{"formula": "AlAs (space group F-43m) doped with 6.8×10²⁰ cm⁻³ C occupying 3.12% of the As sublattice", "case": "neutral dopants arranged periodically, fixed undoped r2SCAN cell, without spin-orbit interaction", "xc": "HSE06 on r²SCAN geometries", "remark": "not checked against measurements", "shift with doping of the lowest-lying state of the split conduction band minimum (CBM) [eV]": 0.000, "spectral weight of the lowest CBM-derived level [%]": 66, "energy shift on doping of the second-lowest component of the split conduction band minimum [eV]": 0.104, "unfolded spectral weight of the second-lowest component of the split conduction band minimum [%]": 31}
{"formula": "InSb (space group F-43m) doped with 4.5×10²⁰ cm⁻³ C occupying 3.12% of the In sublattice", "case": "neutral dopants in a periodic supercell, lattice constants fixed at the undoped r2SCAN+rVV10 values, without SOC", "xc": "r²SCAN", "remark": "not checked against measurements; its carriers are neither clearly free nor bound; the conduction band edge is ill-defined", "shift with doping of the lowest-lying state of the split conduction band minimum (CBM) [eV]": -0.591, "spectral weight of the lowest CBM-derived level [%]": 51, "energy shift on doping of the second-lowest component of the split conduction band minimum [eV]": 0.380, "unfolded spectral weight of the second-lowest component of the split conduction band minimum [%]": 40}
{"formula": "V-substituted 4H-SiC (P63mc, 2.78% of Si atoms replaced, dopant density 1.3×10²¹ cm⁻³)", "case": "periodically repeated neutral dopants, k site coordinated by 4 C, r2SCAN lattice constants of the pristine host, site symmetry m, no SOC", "xc": "HSE06 on r²SCAN geometries", "remark": "not checked against measurements; another form is close in energy, and other methods may prefer it", "minority-spin energy shift of the lowest split CBM component (doped minus undoped) [eV]": -0.180, "minority-spin CB edge spectral weight in the lowest split component [%]": 49, "doping-induced conduction-band-edge shift ΔEc for the second-lowest split component (minority spin) [eV]": 0.047, "share of the conduction-band-edge spectral weight in its second-lowest split component (minority spin) [%]": 31, "third-lowest conduction band edge sublevel shift on doping (minority spin) [eV]": 0.257, "spectral weight of level 3 (third-lowest in energy) of the split conduction band edge, minority spin [%]": 13}
{"formula": "γ-InSe (R3m) with Ge on 3.12% of the In sites (5.3×10²⁰ cm⁻³)", "case": "bulk layered crystal, periodic array of neutral dopants, site beside 3 Se and 1 In (in its layer's upper half, along z), at the undoped r2SCAN+rVV10 lattice, site symmetry 3m, no spin-orbit coupling", "xc": "r²SCAN on r²SCAN+rVV10 geometries", "remark": "not checked against measurements; another form is close in energy, and other methods may prefer it; its carriers are neither clearly free nor bound; the conduction band edge is ill-defined", "dopant-induced energy shift of the lowest level arising from conduction-band-edge splitting in the majority-spin channel [eV]": -0.277, "spectral weight of the lowest CBM-derived majority-spin level [%]": 67, "doping-induced shift of the second-lowest majority-spin CBM sublevel [eV]": 0.377, "SW of the second-lowest conduction-band-edge sublevel, majority spin [%]": 31}
{"formula": "GaSb:O (F-43m, [O] = 1.1×10²¹ cm⁻³, 6.25% of the Sb sublattice)", "case": "periodic charge-neutral dopants, lattice of the undoped crystal from vdW-corrected r2SCAN (rVV10), site point group 3m, no spin-orbit coupling", "xc": "TASK on r²SCAN geometries", "remark": "not checked against measurements; another form is close in energy, and other methods may prefer it; its carriers are neither clearly free nor bound; the conduction band edge is ill-defined", "shift with doping of the lowest-lying state of the split conduction band minimum (CBM) [eV]": -1.123, "spectral weight of the lowest CBM-derived level [%]": 53, "energy shift on doping of the second-lowest component of the split conduction band minimum [eV]": 0.839, "unfolded spectral weight of the second-lowest component of the split conduction band minimum [%]": 28, "energy shift upon doping of the third-lowest level of the split conduction band minimum [eV]": 1.190, "share of spectral weight in the third-lowest sublevel of the split CBM [%]": 10}
{"formula": "2H-phase MoSe2 (P63/mmc) with 4.17% Tc-for-Mo substitution (dopant concentration 6.7×10²⁰ cm⁻³)", "case": "3D bulk layered phase, charge-neutral ordered dopants, undoped r2SCAN+rVV10 cell, mm2 dopant site, no spin-orbit", "xc": "LAK on r²SCAN+rVV10 geometries", "remark": "not checked against measurements; another form is close in energy, and other methods may prefer it", "minority-spin energy shift of the lowest split CBM component (doped minus undoped) [eV]": -0.036, "minority-spin CB edge spectral weight in the lowest split component [%]": 85, "doping-induced conduction-band-edge shift ΔEc for the second-lowest split component (minority spin) [eV]": 0.152, "share of the conduction-band-edge spectral weight in its second-lowest split component (minority spin) [%]": 9}
{"formula": "Hf_Ti-doped cubic SrTiO3 (Pm-3m) at 12.5% Ti-site occupancy (2.1×10^21 cm^-3)", "case": "neutral dopants arranged periodically, fixed undoped r2SCAN cell, without spin-orbit interaction", "xc": "r²SCAN", "remark": "not checked against measurements; forms that distort the whole host were lower", "shift with doping of the lowest-lying state of the split conduction band minimum (CBM) [eV]": 0.053, "spectral weight of the lowest CBM-derived level [%]": 72, "energy shift on doping of the second-lowest component of the split conduction band minimum [eV]": 0.444, "unfolded spectral weight of the second-lowest component of the split conduction band minimum [%]": 25}
{"formula": "2H-phase MoSe2 (P63/mmc) with 1.56% Cl-for-Se substitution (dopant concentration 5.0×10²⁰ cm⁻³)", "case": "bulk, neutral dopants in a periodic supercell, pristine r2SCAN+rVV10 lattice constants, 3m site symmetry, SOC neglected", "xc": "r²SCAN on r²SCAN+rVV10 geometries", "remark": "not checked against measurements; another form is close in energy, and other methods may prefer it", "shift with doping of the lowest-lying state of the split conduction band minimum (CBM) [eV]": -0.068, "spectral weight of the lowest CBM-derived level [%]": 60, "energy shift on doping of the second-lowest component of the split conduction band minimum [eV]": -0.010, "unfolded spectral weight of the second-lowest component of the split conduction band minimum [%]": 32}